First-principles data

Within r2SCAN+rVV10, harmonic, cesium potassium lutetium chloride (Cs2KLuCl6) [Fm-3m] is found to have a r2SCAN minimum phonon frequency ω_min over cell-doubling modes (< 0 if imaginary) of -35 1/cm, a r2SCAN wavenumber of the highest optical mode at Γ excluding the non-analytical term of 302 1/cm, a highest phonon frequency from r2SCAN with van der Waals corrections of 311 1/cm, a frequency of the most unstable phonon mode in r2SCAN with van der Waals corrections (negative, or 0 if none is unstable) of -37 1/cm, a frequency ω of the softest q = 0 optical phonon (r2SCAN with a dispersion correction, imaginary values given as negative) of -37 1/cm and an octahedral libration (tilt) frequency from r2SCAN with a dispersion correction (imaginary values given as negative) of -36.9 1/cm.